When CsK3Cl4 (Cmmm) is calculated with r2SCAN meta-GGA, the conduction-band effective mass is 0.45 m0.
When ScAlSb2S6 (R3m) is calculated with r2SCAN+D3(BJ), the conduction-band effective mass is 0.59 m0.
We ran r2SCAN+rVV10+SOC on Pb3ZnSTe3 (Amm2) and found that its conduction-band effective mass is 0.15 m0.
We ran r2SCAN meta-GGA on CdGa2SiO6 (R3) and found that its conduction-band effective mass is 0.27 m0.
We ran DFT (PBEsol) on ScY2LuO6 (P3m1) and found that its conduction-band effective mass is 1.19 m0.
We ran mTASK on InAl2P2As (I-4m2) and found that its conduction-band effective mass is 0.34 m0.
When BaZrSb2O8 (P-3m1) is calculated with mBJ, the conduction-band effective mass is 0.64 m0.
We ran r2SCAN meta-GGA on CaBi2O6 (P-31m) and found that its conduction-band effective mass is 0.37 m0.